When a slab model of the orthorhombic Pca21 Hf$_{0.5}$Zr$_{0.5}$O$_{2}$ (001) surface (free-standing, 2 cation layers) (polar axis c, Hf and Zr in alternate planes, in-plane lattice relaxed, with areas as cut, bare, faces named by its polarization as cut) is calculated with r2SCAN+rVV10 (remark: not checked against measurements; the film left that phase as it relaxed, and what it became depends on the search), the slab energy in excess of the bulk crystal divided by the total area of both surfaces is 1.028 J m-2, the energy measured from that of the bulk P21/c monoclinic structure is 888.0 meV per cation and the ΔE$_{vac}$ (P+ surface minus P− surface) is 0.00 eV.

When a free-standing (111) film of 5 cation layers cut from polar orthorhombic (Pca21) HfO2 (polar axis c, with 1 × (O replaced by 2 Cl) on each face per 45 Å² cell) is calculated with PBEsol on r2SCAN+rVV10 geometries (remark: not checked against measurements; includes the effect of the field from its faces' net charge), the excess energy normalised to surface area, averaged over both sides, taking the crystal and free HCl and H$_{2}$O at 0 K as zero is 0.844 J m-2, the energy with respect to the bulk monoclinic (P21/c) phase and isolated HCl and H$_{2}$O molecules at 0 K is 296.6 meV per cation and the total-energy change per oxygen atom of the bare film replaced by 2 Cl, with uptake of HCl and release of H$_{2}$O (exothermic if negative) is -1.621 eV.